| Crystal | System | Theory | Remark | Result |
|---|---|---|---|---|
| CH2CH/Pt(111) adsorption system | - | RPBE//rev-vdW-DF2 | the same calculation in rev-vdW-DF2 missed its lab check | formation energy (against CH4(g) and H2(g)) 2.22 eV |
| amorphous In-Ga-Zn-O (In:Ga:Zn = 2:2:1) | O atom (bonded to 2 Ga and 1 Zn; 2.58 Å from the defect) at interstitial H (charge -1; as a hydroxyl; nearest metals Zn at 2.5 Å, Ga at 2.5 Å, In at 2.7 Å, Ga at 2.8 Å and Ga at 2.8 Å) | r2SCAN meta-GGA | such values missed their lab check; a learned potential made the glass; metals trap two of the electrons, and in HSE06 such forms are almost never as stable as charge +1 | quadrupole coupling C_Q of ¹⁷O 5.49 MHz; field-gradient asymmetry η 0.34 |